Simulation summary

| compound | symmetry | system | method | result | measured |
|---|---|---|---|---|---|
| tetragonal W5Si3 | I4/mcm | - | LDA | volume 14 Å³ per atom | - |
| monoclinic Y3SnSe2 | C2/c | - | r2SCAN+rVV10 | shear modulus 45 GPa; Young's modulus 111 GPa | - |
| cubic Ca2Sn | Fm-3m | - | r2SCAN | bulk modulus 33 GPa | - |
| BSe | R-3m | start: r²SCAN | GW (G0W0 from r2SCAN) | calculated band gap 3.2 eV | - |
| monoclinic Sr2GdMoO6(11-3) slab | P2_1/c | - | r2SCAN | ionization potential 3.3 eV | - |
| monoclinic AgZnGaS3 | Cm | - | r2SCAN | electronic permittivity by r2SCAN 6.04 | - |
| rhombohedral InGeSe(11-20) slab | R-3m | against: water | band alignment in G0W0 (on r2SCAN's bands) | ionisation energy by G0W0 5.46 eV; electron affinity by G0W0 4.67 eV; margin for making hydrogen at pH 7 by G0W0 -0.64 eV; margin for making oxygen at pH 7 by G0W0 0.21 eV; limiting margin for splitting neutral water by G0W0 -0.64 eV | - |
| SrPtIn4 | Cmcm | - | r2SCAN | shear modulus 30 GPa; Young's modulus 78 GPa | - |
| MgNi7C32O32 | R3 | no spin | r2SCAN+rVV10 | density 1.94 g/cm³; cohesive energy 5.80 eV/atom | - |
| hcp Y | P63/mmc | (10-11) surface | r2SCAN | work function 3.2 eV | Y (hcp, P63/mmc): work function = 3.1 eV (polycrystal) |
| monoclinic ZrAsSe | C2/m | - | r2SCAN+rVV10 | density 6.70 g/cm³; energy above competing phases 68 meV/atom; cohesive energy 5.15 eV/atom; states at Fermi level 0.04 per eV per atom | - |
| orthorhombic Sc3Ni4Si4 | Immm | - | r2SCAN | energy of formation -0.9 eV per atom | - |